Computed values

| Formula | System | Functional | Remark | Result |
|---|---|---|---|---|
| OH-terminated α-quartz SiO₂(0001) (geminal silanols, 9.7 OH/nm²) | etch step (*O)SiCl3 + HCl(g) + H2O(g) → *OH + H2O(g) + SiCl4(g) (HCl breaking the last Si-O back bond, with H2O as the proton's relay; once the site has reacted with 1 HCl), computational cell spanning 1.44 nm² in the surface plane | r²SCAN+rVV10 | - | theoretical electronic gap of the starting thin slab model, counting surface states 6.32 eV; theoretical band gap Eg of the thin slab after reaction (surface states included, any gas-phase product removed) 6.25 eV |
| Si(110) with a single hydrogen atom chemisorbed on each first-layer silicon atom | etch step (*Si)(*SiH)2SiF + F2(g) → (*Si)(*SiH)SiF2 + *SiHF (F2 breaking the Si-Si chain bond), computational cell spanning 1.25 nm² in the surface plane | r²SCAN+rVV10 | its k-points omit Γ, so the gap may be too wide; the molecule's second half may instead land elsewhere or escape | theoretical electronic band gap of the product-adsorbed thin slab, with surface states included 2.06 eV |